First-principles data

orthorhombic HfTi2Al3 (space group Cmmm) by DFT-r2SCAN → average QTAIM charge of Hf 0.53 e, average QTAIM charge of Ti 0.81 e, average QTAIM charge of Al -0.72 e